| crystal | case | method | Ru-C distance in the transition state (breaking bond) [Å] | magnitude of the transition state's imaginary frequency (rigid slab) [cm-1] | net Bader charge on the adsorbate in the transition state [e] | zero-point correction to the forward barrier [eV] |
|---|---|---|---|---|---|---|
| the reaction Ru(tmm)(CO)2* → Ru(tmm)(CO)* + CO* on Ru(10-11) | tmm: trimethylenemethane | rev-vdW-DF2 | 2.41 | 127 | -0.95 | -0.02 |